Calculated properties

Task: estimate the r2SCAN result for a Zn atom (neighbours O at 1.88, 1.92, 1.96 and 2.02 Å; H at 1.98 Å; nearest metal Zn at 3.04 Å; 1.98 Å from the defect) at interstitial H (charge 0; as H on metal; nearest metals Zn at 2.0 Å, Ga at 2.3 Å, Ga at 2.5 Å, Zn at 2.6 Å and Zn at 2.7 Å) in amorphous InGaZnO4 (remark: a learned potential made the glass; the structure isn't a minimum in HSE06; the isotropic part lacks core polarization; this form is never the stable one in HSE06).
Answer: isotropic HFCC of ⁶⁷Zn -49.4 MHz, zinc-67 principal hyperfine parameter A of smallest magnitude -39.2 MHz, ⁶⁷Zn hyperfine coupling Ayy (intermediate-magnitude principal value) -48.9 MHz and largest-magnitude principal value of the ⁶⁷Zn hyperfine tensor -60.3 MHz